First-principles data

| Compound | System | Method | Remark | Result |
|---|---|---|---|---|
| CH₃CHCH₂* → CH₂CHCH₂* + H* on the Al-terminated Ni₂Al₃(101̄1) surface | - | harmonic transition-state theory on optB88-vdW//rev-vdW-DF2 | the same calculation in rev-vdW-DF2 missed its lab check on barriers | log₁₀ of the forward rate constant kf (s⁻¹) at 200 °C 3.3; log₁₀ of the forward rate constant kf (s⁻¹) at 300 °C 5.0; log₁₀ of the forward rate constant kf (s⁻¹) at 400 °C 6.2; common logarithm of the rate constant of the back reaction in s⁻¹ per site, at 300 °C and unit coverages 2.9; log10 of the fraction of gas-phase collisions with the surface that lead to reaction at 300 °C 0.0 |
| reaction AlH3(N(CH3)3)* → AlH2(N(CH3)3)* + H* on Al/Ni-terminated NiAl(110) precovered with 3.0 Me-amd per nm² | 1.64 nm² cell, Me-amd: N,N'-dimethylacetamidinate | harmonic transition-state theory on RPBE//rev-vdW-DF2 | getting through the layer probably has a higher barrier; may be too fast, as any rise to the separated fragments isn't counted; the reactant is unbound in this method, so this means little | log₁₀ of the forward rate constant kf (s⁻¹) at 200 °C -15.0; log₁₀ of the forward rate constant kf (s⁻¹) at 300 °C -10.6; log₁₀ of the forward rate constant kf (s⁻¹) at 400 °C -7.6 |
| the reaction Ir(acac)(CO)2* → Ir(CO)2* + acac* on Ir(111) precovered with 3.7 NH per nm² | 1.61 nm² cell, acac: acetylacetonate | harmonic transition-state theory on rev-vdW-DF2 | this method missed its lab check on clean surfaces' barriers; the layer has a lower arrangement that the search missed; the barrier may be far too high, as the path may not begin at the reactant's lowest pose; the layer rearranges into a higher form than its reference, and a lower one may exist; the search may have missed a lower arrangement of the layer; DFT didn't follow the whole path; may be too fast, as any rise to the separated fragments isn't counted | log₁₀ of the forward rate constant kf (s⁻¹) at 200 °C -2.5; log₁₀ of the forward rate constant kf (s⁻¹) at 300 °C 0.2; log₁₀ of the forward rate constant kf (s⁻¹) at 400 °C 2.1; log10 of the reactive uptake coefficient at 300 °C, excluding site blocking by the layer 0.0 |
| reaction AlH(Cp)* → Al(Cp)* + H* on Al/Co-terminated CoAl(110) | - | harmonic transition-state theory on r2SCAN+rVV10//rev-vdW-DF2 | the same calculation in rev-vdW-DF2 missed its lab check on barriers; an adsorbate's ring lies on the surface, and has nearly left its metal; the slab's lower magnetic state isn't used | log₁₀ of the forward rate constant kf (s⁻¹) at 200 °C 12.8; log₁₀ of the forward rate constant kf (s⁻¹) at 300 °C 12.8; log₁₀ of the forward rate constant kf (s⁻¹) at 400 °C 12.8 |
| the reaction CH3O* → HCHO* + H* on Rh(100) | - | harmonic transition-state theory on r2SCAN+rVV10//rev-vdW-DF2 | the same calculation in rev-vdW-DF2 missed its lab check on barriers | log₁₀ of the forward rate constant kf (s⁻¹) at 200 °C 8.9; log₁₀ of the forward rate constant kf (s⁻¹) at 300 °C 9.5; log₁₀ of the forward rate constant kf (s⁻¹) at 400 °C 10.0; common logarithm of the rate constant of the back reaction in s⁻¹ per site, at 300 °C and unit coverages 4.3 |
| surface reaction CH₃Cl_ads → CH₃_ads + Cl_ads on RuAl(110), Al/Ru termination | - | harmonic transition-state theory on optB88-vdW//rev-vdW-DF2 | the same calculation in rev-vdW-DF2 missed its lab check on barriers | log₁₀ of the forward rate constant kf (s⁻¹) at 200 °C 6.7; log₁₀ of the forward rate constant kf (s⁻¹) at 300 °C 8.0; log₁₀ of the forward rate constant kf (s⁻¹) at 400 °C 8.9; common logarithm of the rate constant of the back reaction in s⁻¹ per site, at 300 °C and unit coverages -2.5; log10 of the fraction of gas-phase collisions with the surface that lead to reaction at 300 °C -1.4 |
| the reaction N2H4* → 2 NH2* on Ru(0001) precovered with 1.3 dmbd per nm² | 1.59 nm² cell, dmbd: 2,3-dimethylbutadiene | harmonic transition-state theory on optB88-vdW//rev-vdW-DF2 | the same calculation in rev-vdW-DF2 missed its lab check on clean surfaces' barriers | log₁₀ of the forward rate constant kf (s⁻¹) at 200 °C 9.5; log₁₀ of the forward rate constant kf (s⁻¹) at 300 °C 10.2; log₁₀ of the forward rate constant kf (s⁻¹) at 400 °C 10.6; common logarithm of the rate constant of the back reaction in s⁻¹ per site, at 300 °C and unit coverages -6.6 |
| reaction Si2Cl6* → 2 SiCl3* on Mo/Si-terminated tetragonal MoSi2(110) | - | harmonic transition-state theory on rev-vdW-DF2 | this method missed its lab check on barriers; the barrier may be too low, as DFT didn't follow the whole path; it probably has a faster way to split | log₁₀ of the forward rate constant kf (s⁻¹) at 200 °C 10.2; log₁₀ of the forward rate constant kf (s⁻¹) at 300 °C 10.6; log₁₀ of the forward rate constant kf (s⁻¹) at 400 °C 10.9; common logarithm of the rate constant of the back reaction in s⁻¹ per site, at 300 °C and unit coverages 0.3; log10 of the fraction of gas-phase collisions with the surface that lead to reaction at 300 °C 0.0 |
| the reaction AlF* + H* → Al* + HF* on Al-terminated D023-ZrAl3(110) | - | harmonic transition-state theory on r2SCAN+rVV10//rev-vdW-DF2 | the same calculation in rev-vdW-DF2 missed its lab check on barriers; a lower path, on which other bonds change too, may exist | log10 of the forward reaction rate per site in s⁻¹ at unit coverages and 200 °C -10.6; log10 of the forward reaction rate per site in s⁻¹ at unit coverages and 300 °C -6.4; log10 of the forward reaction rate per site in s⁻¹ at unit coverages and 400 °C -3.5; common logarithm of the rate constant of the back reaction in s⁻¹ per site, at 300 °C and unit coverages 8.9 |
| the reaction Hf(CH3O)(MeCp)2N* + H* → Hf(MeCp)2N* + CH3OH* on Hf/N-terminated HfN(100) | - | harmonic transition-state theory on r2SCAN+rVV10//rev-vdW-DF2 | the same calculation in rev-vdW-DF2 missed its lab check on barriers; a much lower path may exist | log10 of the forward reaction rate per site in s⁻¹ at unit coverages and 200 °C -19.3; log10 of the forward reaction rate per site in s⁻¹ at unit coverages and 300 °C -13.7; log10 of the forward reaction rate per site in s⁻¹ at unit coverages and 400 °C -9.7 |
| reaction AlH(acac)* → AlH* + acac* on Al/Cu-terminated θ-CuAl2(101) | acac: acetylacetonate | harmonic transition-state theory on RPBE//rev-vdW-DF2 | - | log₁₀ of the forward rate constant kf (s⁻¹) at 200 °C 6.1; log₁₀ of the forward rate constant kf (s⁻¹) at 300 °C 7.7; log₁₀ of the forward rate constant kf (s⁻¹) at 400 °C 8.9; common logarithm of the rate constant of the back reaction in s⁻¹ per site, at 300 °C and unit coverages 6.9 |
| surface reaction CH₃OH_ads → CH₃_ads + OH_ads on Mo(321) with a Cl precoverage of 7.2 × 10¹⁴ atoms/cm² | in-plane cell area 1.11 nm² | harmonic transition-state theory on optB88-vdW//rev-vdW-DF2 | the same calculation in rev-vdW-DF2 missed its lab check on clean surfaces' barriers | log₁₀ of the forward rate constant kf (s⁻¹) at 200 °C 5.0; log₁₀ of the forward rate constant kf (s⁻¹) at 300 °C 6.6; log₁₀ of the forward rate constant kf (s⁻¹) at 400 °C 7.7; common logarithm of the rate constant of the back reaction in s⁻¹ per site, at 300 °C and unit coverages -6.6 |
| formation of N(CH₃)₂* and SiBr* from SiBrN(CH₃)₂* on (021)-oriented C49-TiSi₂ with silicon termination (axis convention a < c < b) | - | harmonic transition-state theory on optB88-vdW//rev-vdW-DF2 | the same calculation in rev-vdW-DF2 missed its lab check on barriers | log₁₀ of the forward rate constant kf (s⁻¹) at 200 °C 10.0; log₁₀ of the forward rate constant kf (s⁻¹) at 300 °C 10.6; log₁₀ of the forward rate constant kf (s⁻¹) at 400 °C 11.0; common logarithm of the rate constant of the back reaction in s⁻¹ per site, at 300 °C and unit coverages 7.3 |
| the reaction SiF3CH3* → SiF2CH3* + F* on Co/Si-terminated CoSi2(110) | - | harmonic transition-state theory on rev-vdW-DF2 | this method missed its lab check on barriers | log₁₀ of the forward rate constant kf (s⁻¹) at 200 °C 1.2; log₁₀ of the forward rate constant kf (s⁻¹) at 300 °C 3.1; log₁₀ of the forward rate constant kf (s⁻¹) at 400 °C 4.4; common logarithm of the rate constant of the back reaction in s⁻¹ per site, at 300 °C and unit coverages 2.2; log10 of the fraction of gas-phase collisions with the surface that lead to reaction at 300 °C -10.1 |
| Si₃H₈* → SiH₃SiHSiH₃* + H* on a NiSi(111) slab (Ni/Si-terminated) with a preadsorbed Cp coverage of 1.9 nm⁻² | in-plane cell area 1.54 nm² | harmonic transition-state theory on RPBE//rev-vdW-DF2 | the saddle has no imaginary mode on a rigid slab; getting through the layer probably has a higher barrier; the reactant is unbound in this method, so this means little | log₁₀ of the forward rate constant kf (s⁻¹) at 200 °C 9.8; log₁₀ of the forward rate constant kf (s⁻¹) at 300 °C 10.1; log₁₀ of the forward rate constant kf (s⁻¹) at 400 °C 10.3 |